Simulation summary

PBEsol gives tetragonal (P42/nmc) Hf0.5Zr0.5O2 with La on 6.25% of the cation sites and H on 3.12% of the anion sites (stress-free, one quasi-random Hf15Zr15La2O62H2 cell) (remark: not checked against measurements) a shortest edge of the pseudocubic cell of 5.086 Å, a middle edge of the pseudocubic cell of 5.109 Å and a longest edge of the pseudocubic cell of 5.190 Å. PBEsol gives monoclinic (P21/c) Hf0.5Zr0.5O2 with Sr on 3.12% of the cation sites, compensating vacancies on 1.56% of the O sites and uncompensated vacancies on 3.12% of the O sites (stress-free, one quasi-random Zr16Hf15SrO61 cell) (remark: not checked against measurements) a shortest edge of the pseudocubic cell of 5.112 Å, a middle edge of the pseudocubic cell of 5.204 Å and a longest edge of the pseudocubic cell of 5.274 Å.